{"formula": "cubic FePd6Au", "sg": "Fm-3m", "case": "elements: metals", "xc": "DFT-r2SCAN", "energy of the cheapest swap of two unlike atoms [eV]": -0.85}
{"formula": "orthorhombic lithium thioindate (LiInS2)", "sg": "Pna21", "xc": "r2SCAN+rVV10", "energy of the cheapest swap of two unlike atoms [eV]": 1.21}